DFT results

monoclinic cesium hydrogen sulfate, substitutional P on the O site (site 3 of 4), sublattice concentration 1/16 by DFT (PBE) => total spin moment per cell 1 μ_B, largest on-site spin moment 0.294 μ_B
beta-Li3PO4 [Pmn21], Mg substituting for Li (site 1 of 2), 1 in 12 by DFT (PBE) => total spin moment per cell 0.986 μ_B, largest on-site spin moment 0.091 μ_B
AlIn5P4As2 [P3m1], substitutional Sn on the As site (next to 4 In), sublattice concentration 1/8 by DFT (PBEsol) (remark: doubtful: the moment doesn't fit the electron count, so bands are partly filled on this k-mesh) => total spin moment per cell 0.618 μ_B, largest on-site spin moment 0.132 μ_B
Ga4As3P [P-43m], neutral H interstitial, 32-atom cell by DFT (PBEsol) (remark: doubtful: the moment doesn't fit the electron count, so bands are partly filled on this k-mesh) => total spin moment per cell 0.636 μ_B, largest on-site spin moment 0.099 μ_B
ordered Cd0.2Zn0.8Se [Cm], substitutional I on the Se site (site 5 of 5), sublattice concentration 1/15 by DFT (PBEsol) (remark: doubtful: the moment doesn't fit the electron count, so bands are partly filled on this k-mesh) => total spin moment per cell 0.540 μ_B, largest on-site spin moment 0.019 μ_B
ordered AlSe0.5S0.5 [P-6m2], substitutional P on the Se site, 12.5% P doping by PBE+D3(BJ) (remark: doubtful) => total spin moment per cell 0.999 μ_B
Cs3ScV2O8 [P-3m1], neutral Cs vacancy (12-fold site), 28-atom cell by DFT (PBE) => total spin moment per cell 1 μ_B, largest on-site spin moment 0.084 μ_B
GeSi11 [Cm], neutral vacant Si site (site 9 of 11), 36-atom supercell by DFT (PBE) (remark: doubtful) => total spin moment per cell 0.333 μ_B, largest on-site spin moment 0.070 μ_B